Formula & Case & Theory & Remark & CN_eff(Na) & Maximum Na displacement from the ideal position [Å] & Average Ti–ligand bond length [Å] & Minimum Ti bond distance d$_{min}$ [Å] & CN_eff(Ti) & Maximum Ti displacement from the ideal position [Å] \\
\hline
perovskite-type CaTiO$_3$ in which sodium replaces 4 of the calcium atoms and tantalum replaces 4 of the titanium atoms in 8 formula units & one quasi-random cell, stress-free, space group P1 & r2SCAN+rVV10 & not checked against measurements & 7.7 & 0.25 & 1.949 & 1.820 & 5.7 & 0.15 \\